First-principles data

Cs2SnICl5 [I4mm], -1.5% isotropic strain within the (100) plane by PET-MAD-S 1.6 (machine-learned potential) → volume 33.9 Å³ per atom